DFT results

Compound	Symmetry	System	Theory	Remark	Result
Ge3Si2C	P3m1	at 6 GPa	MACE-MPA-0 (machine-learned potential)	-	volume 17.3 Å³ per atom
HfZr₃Ti₃Sn	P3m1, no. 156	-	r2SCAN	-	density 7.213 g/cm³; mean distance to the nearest neighbour 2.977 Å; lattice constant a 6.197 Å; lattice constant c 9.891 Å; mean distance from the Sn site to its 12 nearest neighbours 3.078 Å
HfGeN₂O	I4mm, no. 107	-	SevenNet-0+D3(BJ) (machine-learned potential)	without LO-TO splitting	highest zone-center phonon 848 cm⁻¹
Ge2SnS2Te	P3m1	-	LC-ωPBE	-	computed band gap 3.61 eV